Simulation summary

Q: What does r2SCAN give for an As_Si center in PdLa2Si3 in P6/mmm (1 in every 12 substituted)?
A: The unit-cell parameter a is 8.323 Å, the c-axis length is 4.419 Å, the mean distance between the dopant and its 3 nearest neighbours is 2.474 Å and the ΔV_atom/V_atom is 0.304 %.

Task: estimate the r2SCAN result for Sc substituting for Ba in Ba2MgTeO6 in Fm-3m (1 in 8).
Answer: unit-cell parameter a 8.150 Å, mean distance between the dopant and its 12 nearest neighbours 2.740 Å and ΔV_atom/V_atom 0.444 %

Task: estimate the r²SCAN+D3(BJ) result for a Fe_Ga center (site 1 of 4) in Ga4In4SSe7 in Cm (1 in every 8 substituted).
Answer: unit-cell parameter a 33.25 Å, lattice parameter b 3.880 Å, c-axis length 6.739 Å, mean distance between the dopant and its 4 nearest neighbours 2.495 Å and ΔV_atom/V_atom -0.127 %

Task: estimate the r2SCAN result for GeSi12C in R3m.
Answer: unit-cell parameter a 3.766 Å and c-axis length 64.78 Å

Task: estimate the r2SCAN result for Sb substituting for Bi (site 2 of 2) in MgFeBi2O6 in R3 (1 in 8).
Answer: unit-cell parameter a 5.521 Å, c-axis length 13.92 Å, mean distance between the dopant and its 6 nearest neighbours 2.037 Å and ΔV_atom/V_atom 0.134 %

Task: estimate the r2SCAN result for a Re_Ru center in B2 AlRu in Pm-3m (1 in every 16 substituted).
Answer: unit-cell parameter a 2.987 Å, mean distance between the dopant and its 8 nearest neighbours 2.659 Å and ΔV_atom/V_atom 0.425 %

Task: estimate the PBEsol result for K2UF6 in P-62m.
Answer: unit-cell parameter a 6.545 Å, c-axis length 3.683 Å, D_calc 5.228 g/cm3, mean NN distance 2.367 Å and smallest interatomic separation 2.251 Å
In the lab, it shows a = 6.54, c = 3.76 Å (β1, hexagonal, X-ray diffraction) and a density of 5.123 g/cm³ (β1, single crystal, calculated from X-ray cell, X-ray diffraction).

Task: estimate the r2SCAN result for a Co_Si center in ε-FeSi-type NiSi (1 in every 16 substituted).
Answer: unit-cell parameter a 4.459 Å, mean distance between the dopant and its 7 nearest neighbours 2.497 Å and ΔV_atom/V_atom -0.368 %

Task: estimate the r2SCAN result for Pd12CuIn3 in P4/mmm.
Answer: unit-cell parameter a 4.005 Å and c-axis length 15.48 Å

Q: What does r²SCAN+D3(BJ) give for BSeS in P-1?
A: The unit-cell parameter a is 4.125 Å, the lattice parameter b is 5.692 Å and the c-axis length is 6.272 Å.

Task: estimate the PBEsol result for Ag substituting for Mn in MnFe2Si in Fm-3m (1 in 8).
Answer: unit-cell parameter a 5.548 Å, mean distance between the dopant and its 8 nearest neighbours 2.506 Å and ΔV_atom/V_atom 1.526 %

Q: What does r2SCAN give for a Si_Al center (site 2 of 7) in Al4Mo in P1 (1 in every 24 substituted)?
A: The unit-cell parameter a is 5.161 Å, the lattice parameter b is 5.248 Å, the c-axis length is 9.205 Å, the mean distance between the dopant and its 13 nearest neighbours is 2.877 Å and the ΔV_atom/V_atom is -0.764 %.